First-principles data

oxygen vacancy with incorporated sulfur near the interface between amorphous Al2O3 and the amorphous SiO2 beneath it, a-Al2O3 side of interface 1, d = 0.6 Å / HSE06 hybrid DFT (remark: one site in one model; includes a wider rearrangement of the stack; its depth differs with its charge; this method missed its lab check) / +2/0 trap level above the valence band edge of amorphous Al2O3 1.39 eV